{"compound": "intermetallic TaNbPd6", "space_group": "P-6m2, hexagonal", "method": "WC", "D(E) averaged from about 0.2 eV below to about 0.2 eV above EF [states/eV per atom]": 0.525}
{"compound": "yttrium germanide YGe3", "space_group": "Cmcm, orthorhombic", "system": "(100) plane strained biaxially by +2%", "method": "r2SCAN-L", "D(E) averaged from about 0.2 eV below to about 0.2 eV above EF [states/eV per atom]": 0.320}